Calculated properties

AgNi2F6 (space group P21/c) / r2SCAN meta-GGA / mass per unit volume 5.18 g cm⁻³ / formation energy with respect to competing phases 32 meV atom⁻¹ / atomisation energy per atom 3.85 eV/atom
Na6O(SO4)2 (space group Fm-3m) / r2SCAN meta-GGA / mass per unit volume 2.57 g cm⁻³ / formation energy with respect to competing phases -13 meV atom⁻¹ / atomisation energy per atom 4.11 eV/atom
arsenic (As) (space group Cmmm) / DFT (PBE) / mass per unit volume 5.72 g cm⁻³ / formation energy with respect to competing phases 147 meV atom⁻¹ / atomisation energy per atom 2.82 eV/atom / DOS at the Fermi level 0.47 per eV per atom; vs measured: As (R-3m): cohesive energy = 3.14 eV per atom (sublimation energy); As (rhombohedral, R-3m): density = 5780 kg/m³
CsAuTeO5 (space group Cmcm) / r2SCAN meta-GGA / mass per unit volume 5.93 g cm⁻³ / formation energy with respect to competing phases -59 meV atom⁻¹ / atomisation energy per atom 3.61 eV/atom
CsCu3O2 (space group C2/c) / r2SCAN meta-GGA / mass per unit volume 4.53 g cm⁻³ / atomisation energy per atom 3.80 eV/atom
minrecordite (CaZn(CO3)2) / r2SCAN meta-GGA / mass per unit volume 3.50 g cm⁻³ / formation energy with respect to competing phases 1 meV atom⁻¹ / atomisation energy per atom 5.59 eV/atom; vs measured: density = 3.45 g/cm³ (minrecordite, given as specific gravity)
silicon dicarbodiimide (Si(CN2)2) (space group P-4n2) / DFT (PBE) / mass per unit volume 1.27 g cm⁻³ / atomisation energy per atom 6.08 eV/atom
LaUO4 (space group C2/c) / DFT (PBE) / mass per unit volume 8.30 g cm⁻³ / formation energy with respect to competing phases 22 meV atom⁻¹ / atomisation energy per atom 7.23 eV/atom
potassium calcium chloride (KCaCl3) (space group R-3) / r2SCAN+rVV10 / mass per unit volume 2.04 g cm⁻³ / formation energy with respect to competing phases 32 meV atom⁻¹ / atomisation energy per atom 4.02 eV/atom; vs measured: KCaCl3 (chlorocalcite (orthorhombic), Pnma): density = 2.16 g/cm³
RbBaRuO4 (space group P4/nmm) / r2SCAN meta-GGA / mass per unit volume 5.94 g cm⁻³ / formation energy with respect to competing phases 7 meV atom⁻¹ / atomisation energy per atom 4.80 eV/atom
Ac2ZnNiO5 (space group Ima2) / r2SCAN+U / mass per unit volume 8.45 g cm⁻³ / formation energy with respect to competing phases 12 meV atom⁻¹
Na2Ni2Pd3S6 (space group Immm) / r2SCAN+rVV10 / mass per unit volume 4.98 g cm⁻³ / atomisation energy per atom 4.02 eV/atom